DFT results

We ran DFT (r2SCAN) on orthorhombic PScZr (space group Pnma, no. 62) and found that its plasma frequency ωp is 2.03 eV, its root mean square (RMS) electron velocity on the Fermi surface is 2.17 ×10⁵ m/s, its ρλ is 29.0 ×10⁻¹⁶ Ω m², its smallest principal plasma frequency is 2.00 eV, its maximum Drude plasma frequency is 2.04 eV and its ρλ product along the best axis is 27.7 ×10⁻¹⁶ Ω m².

We ran DFT (r2SCAN) on tetragonal BaGeNiSn2 (space group I4mm, no. 107) and found that its Im ε_inter at ħω = 3 eV is 14 and its Im ε_inter at ħω = 5 eV is 6.8.

When Mg4PtZn2 (space group R-3m) is calculated with DFT (r2SCAN), the shortest Mg–Zn bond length is 2.66 angstrom and the shortest Mg–Pt bond length is 2.74 angstrom.

We ran r2SCAN+U on MgCo2(PO4)2 (space group C2/c) and found that its enthalpy of formation is -2.30 eV per atom.

When rhombohedral CCe2S (space group R-3m, no. 166) is calculated with hybrid DFT (HSE06), the calculated smallest direct band-gap energy Eg,dir is 0.09 eV.

We ran DFT (r2SCAN) on tetragonal LaNiPtSn2 (space group P4/nmm, no. 129) and found that its width of the photon-energy range with hyperbolic dispersion is 0.00 eV and its absorptive part ε2 of the interband dielectric function averaged from 800 to 2500 nm is 26.

We ran r2SCAN+rVV10 on monoclinic GaKSe2 (space group C2/c, no. 15) and found that its bulk elastic modulus is 30 GPa.

We ran DFT (r2SCAN) on cubic CN7Ta8 (space group Fm-3m, no. 225) and found that its average Bader charge of Ta is 1.95 e, its average Bader charge of C is -2.17 e and its average Bader charge of N is -1.92 e.